Simulation summary

- rutile SnO2 (P42/mnm), at 5 GPa: r²SCAN computed smallest direct gap 2.027 eV [experiment: SnO2 (P42/mnm): band gap 3.5 eV (n-type electrode)]
- Mg₅Zn₂O₇ (R3̄m), +4.5% uniaxial strain along [11-20], other dimensions held: GGA-PBE computed smallest direct gap 2.674 eV
- ZrSiO4 (P2): r²SCAN computed smallest direct gap 5.251 eV
- ScAlN2 (P4/mmm): DFT-LDA computed smallest direct gap 0.483 eV